Compound, Space group, System, Theory, Effective volume of one added hydrogen atom [Å3], Δμ_tot of the cell upon incorporation of a single H atom [μ_B]
tetragonal ordered Mg0.2Hg0.8Te, "I-4m2, No. 119", H_i, r2SCAN+rVV10, 23.9, 0.00
Sr4Ti3O10, I4/mmm, interstitial H, DFT (r2SCAN), 6.2, 0.00
Zr5Al3N, P63/mcm, interstitial H, DFT (r2SCAN), 3.0, 0.00
orthorhombic La2O5Sc2, "Imma, No. 74", H_i, DFT (r2SCAN), 1.0, 0.00